Simulation summary

Experimentally, Li2TiO3 (C2/c) has a density of 3.42 g/cm³. r2SCAN gives Li2TiO3 [Immm] a D_calc of 3.56 g/cc, a formation energy with respect to competing phases of 19 meV/atom and a crystal binding energy relative to isolated atoms of 5.58 eV per atom.
r²SCAN+U gives orthorhombic Ba₄FeO₈Ta [No. 65] a D_calc of 6.85 g/cc and a formation energy with respect to competing phases of -37 meV/atom.
r²SCAN+rVV10 gives Cs3InBr6 [P21/c] a D_calc of 4.05 g/cc, a formation energy with respect to competing phases of 49 meV/atom and a crystal binding energy relative to isolated atoms of 3.04 eV per atom.
r2SCAN gives tetragonal AgRh₂Zr₆ [No. 140] a D_calc of 7.86 g/cc, a formation energy with respect to competing phases of 49 meV/atom, a crystal binding energy relative to isolated atoms of 5.70 eV per atom and a total DOS at the Fermi energy of 1.03 per eV per atom.